Simulation summary

* SnSiC2 in P-4m2: DFT (LDA) V/N 13 Å3/atom
* CuAu-type NiPt: DFT-PBEsol V/N 13 Å3/atom
* yttrium scandium boride (YSc3B8) in P6/mmm: DFT-PBEsol V/N 10 Å3/atom
* Pt9GaSn2 in P-3m1: DFT-PBEsol V/N 16 Å3/atom